B-type Y2O3, (001) facet, 14.0 Å thick layer / GGA-PBEsol / VBM depth below vacuum 2.52 eV
Ag2HgGeTe4 [I-42m, No. 121], (100) facet, 6.3 Å thick layer / HSE12s / VBM depth below vacuum 5.69 eV